{"compound": "YGeTe₄", "space_group": "Cmcm", "method": "r2SCAN+D4", "net spin moment [μB per atom]": 0.00}
{"compound": "Li₂Mg₂In", "space_group": "R3m", "method": "DFT (PBEsol)", "formation energy per atom [eV atom⁻¹]": -0.17}
{"compound": "Rb₂OTe", "space_group": "P31m", "method": "DFT (r2SCAN)", "volume per atom [Å^3/atom]": 32.0}
{"compound": "rhombohedral beta-CuSCN", "method": "r2SCAN+D4", "static dielectric constant ε_0": 5.4}
{"compound": "K₂BaSnS₄", "space_group": "Cm", "method": "r2SCAN+rVV10", "formation energy per atom [eV atom⁻¹]": -1.45}
{"compound": "ScRh3H2", "space_group": "R-3m", "method": "DFT (r2SCAN)", "formation energy per atom [eV atom⁻¹]": -0.48}
{"compound": "La₃I", "space_group": "P-6m2", "method": "r2SCAN+rVV10", "remark": "the magnetic order is undecided", "net spin moment [μB per atom]": 0.45}
{"compound": "MgSb₂O₄", "space_group": "P2₁/c", "method": "hybrid DFT (HSE06)", "calculated E_g [eV]": 3.31}